Computed values

rhombohedral V2W2O11 [R-3m]
functional: MACE-MPA-0+D3(BJ) (machine-learned potential)
single-crystal elastic constant C11: 136.1 GPa
single-crystal elastic constant C12: 76.96 GPa
single-crystal elastic constant C13: 39.26 GPa
single-crystal elastic constant C33: 70.22 GPa
single-crystal elastic constant C44: -4.53 GPa

orthorhombic ZrTiC2 [Pmmn]
functional: DFT (PBEsol)
electron-phonon resistivity at 300 K: 18.0 uOhm cm